Task: estimate the rSCAN result for the (001) face of rock salt sodium hydride (7.2 Å thin film).
Answer: IP 4.44 eV

Task: estimate the GGA-PBEsol result for a sheet of CrGeTe3.
Answer: IP 4.87 eV